First-principles data

Calculations on the reaction [C2H3O2]* + HfCpCl3 → Cl* + [C2H3O2]Hf(C5H5)Cl2 (HfCpCl3 = trichloro(cyclopentadienyl)hafnium) at a full inhibitor layer of acetic acid (bound by AcOH + OH* → C2H3O2* + H2O; 3.4 per nm²) on amorphous SiO2 surface bearing 4.1 OH groups per nm² (supercell area of 1.45 nm²) with optB88-vdW//r²SCAN+rVV10 (remark: not checked against measurements; an unconfirmed saddle; one patch of a glass that a learned potential made; the slab has a lower form) yield an energy of the transition state with respect to the separated reactants of -0.01 eV and a barrier height measured from the adsorbed state of 1.04 eV.
Calculations on the reaction Hf(NMe2)4 → Hf(NMe2)3* + NMe2* (Hf(NMe2)4 = tetrakis(dimethylamido)hafnium) at a full inhibitor layer of (dimethylamino)trimethylsilane (bound by SiMe3(NMe2) → SiC5H14N* + ½ H2; 2.0 per nm²) on W(110) (clean surface) (supercell area of 1.48 nm²) with optB88-vdW//r²SCAN+rVV10 (remark: not checked against measurements; an unconfirmed saddle; other bonds change too; the inhibitors move aside, over an unknown barrier) yield an energy of the transition state with respect to the separated reactants of 1.08 eV, a barrier height measured from the adsorbed state of 1.97 eV and an inhibitor-induced shift in transition-state energy (inhibited minus uninhibited surface, each at its best site) of 4.04 eV.